Computed values

When Ga0.5In0.5Sb (alloy, F-43m) is measured, the band gap is 0.43 eV and the hole mass is 0.19 m_e (polycrystal, 2.6e+17 carriers per cm³, 300 K, p-type, infrared reflectivity). HSE predicts that InGaSb2 (space group Cm) has a computed smallest direct gap of 0.323 eV and a direction-averaged hole mass m_h (harmonic mean) of 0.064 m_0.
CAM-B3LYP gives AsGa4P2Sb (space group P3m1) (uniaxial [1-100] strain of +2%, laterally clamped) a computed smallest direct gap of 2.591 eV, a strain energy of 4.404 meV atom⁻¹ and a uniaxial stress σ (positive in tension) of 3.035 GPa.